Compound & Space group & Method & Remark & Result \\
\hline
ZrGaSb & Fdd2, orthorhombic & DFT-r2SCAN & - & ε_1 at 633 nm 3.7; imaginary part of the relative permittivity at 633 nm 24 \\
LiUCl6 & C2, monoclinic & DFT-HSE06 & - & theoretical band gap 3.52 eV \\
ZnPdCl5 & C2/c, monoclinic & DFT-r2SCAN & - & Pd–Cl nearest-neighbor distance 2.32 angstrom; Zn–Cl nearest-neighbor distance 2.37 angstrom \\
Ag5Au5Zn2 & C2/m, monoclinic & DFT-r2SCAN & - & ⟨q_Bader⟩(Ag) 0.14 e; ⟨q_Bader⟩(Au) -0.36 e; ⟨q_Bader⟩(Zn) 0.55 e \\
CsIn2Br4 & C2, monoclinic & r²SCAN+rVV10 & - & ⟨q_Bader⟩(Cs) 0.84 e; ⟨q_Bader⟩(In) 0.89 e; ⟨q_Bader⟩(Br) -0.66 e \\
HfPd5Ag2 & I4/mmm, tetragonal & DFT-r2SCAN & - & density of electronic states at ε_F 0.32 per eV per atom \\
NaPO2F2 & P-1, triclinic & r²SCAN shifted to the HSE06 gap & - & principal refractive index at 589 nm (36° from a) 1.39; refractive index (589 nm, 18° from c) 1.40; index of refraction at 24° to the b-axis for a wavelength of 589 nm 1.44 \\
Ca2ZnBiN & P4/mmm, tetragonal & DFT-r2SCAN & - & electron occupation of the 3d subshell per zinc atom 9.9; occupied Zn 3d band centre relative to E_F -7.74 eV; electron occupation of the 6s subshell per bismuth atom 1.8; occupied Bi 6s band centre relative to E_F -10.77 eV; electron occupation of the 6p subshell per bismuth atom 4.8; occupied Bi 6p band centre relative to E_F -2.07 eV \\
ScAg3 & Pm-3n, cubic & DFT-r2SCAN & - & average Bader volume per Sc atom 11.3 Å3; average Bader volume per Ag atom 20.4 Å3 \\
Y2Mo3Ge4 & P2_1/c, monoclinic & DFT-r2SCAN & - & electron occupation of the 4d subshell per yttrium atom 2.3; occupied Y 4d band centre relative to E_F -2.91 eV; electron occupation of the 4d subshell per molybdenum atom 5.4; occupied Mo 4d band centre relative to E_F -2.41 eV; electron occupation of the 4s subshell per germanium atom 1.3; occupied Ge 4s band centre relative to E_F -9.45 eV \\
NiCu5Al2 & Pbam, orthorhombic & DFT-r2SCAN & - & electron occupation of the 3d subshell per nickel atom 9.0; occupied Ni 3d band centre relative to E_F -1.94 eV; electron occupation of the 3d subshell per copper atom 9.7; occupied Cu 3d band centre relative to E_F -3.56 eV; electron occupation of the 3p subshell per aluminum atom 2.6; occupied Al 3p band centre relative to E_F -4.27 eV \\
Y2Pd3Ag4 & C2/m & DFT-r2SCAN & - & average Bader volume per Y atom 14.2 Å3; average Bader volume per Pd atom 20.4 Å3; average Bader volume per Ag atom 19.2 Å3 \\
Ca2PdPt & Fm-3m, cubic & DFT-r2SCAN & metallic, and in good metals electrons carry most of the heat & κ_e (Wiedemann–Franz, 300 K) 80 W/m-K; bulk-to-shear modulus ratio 2.70; longitudinal sound velocity v_L 3.76 km s⁻¹; shear-wave speed c_s 1.87 km s⁻¹; mean sound speed 2.10 km s⁻¹; Debye temperature 227 K; minimum lattice contribution to the thermal conductivity 0.55 W/m-K \\
MgZr2C & R-3m, rhombohedral & DFT-r2SCAN & - & ε_2 at 0.5 eV excluding the intraband (Drude) term 20; ε_2 at 0.75 eV excluding the intraband (Drude) term 33; ε_2 at 1 eV excluding the intraband (Drude) term 44; ε_2 at 1.25 eV excluding the intraband (Drude) term 23; ε_2 at 1.5 eV excluding the intraband (Drude) term 21; ε_2 at 2 eV excluding the intraband (Drude) term 19 \\
Gd2RuPt & P4/mmm, tetragonal & DFT-r2SCAN & - & electron occupation of the 5d subshell per platinum atom 9.0; occupied Pt 5d band centre relative to E_F -3.38 eV \\
Na6CoS4 & P63mc & DFT-r2SCAN & - & electric field gradient (EFG) V_zz at cobalt nuclei -0.34 ×10²¹ V/m²; Co quadrupolar asymmetry parameter η_Q 0.10; Co quadrupolar coupling constant C_Q (absolute value) 3.46 MHz; maximum cobalt nuclear quadrupole resonance (NQR) frequency 0.741 MHz \\